{"compound": "Pb2AlTaO6", "space_group": "P4/mmm, #123", "system": "ordered, space group P4/mmm, 67% unlike pairs", "method": "hybrid DFT (HSE06)", "energy relative to the Fm-3m order [meV/atom]": 41.65}
{"compound": "GdAg2In", "space_group": "P4/mmm, #123", "system": "ordered, space group P4/mmm, 33% unlike pairs", "method": "PET-OMat-S (machine-learned potential)", "energy relative to the Fm-3m order [meV/atom]": 154.7}
{"compound": "Sr2AgBi", "space_group": "P4/mmm", "system": "P4/mmm order with 33% unlike pairs", "method": "WC", "remark": "doubtful: it includes the strain energy of another functional's geometry", "energy relative to the Fm-3m order [meV/atom]": 107.7}
{"compound": "Hf6ZrTiN2", "space_group": "P4/mmm, #123", "system": "ordered, space group P4/mmm, 67% unlike pairs", "method": "SG4", "remark": "doubtful: it includes the strain energy of another functional's geometry", "energy relative to the Fm-3m order [meV/atom]": -4.951}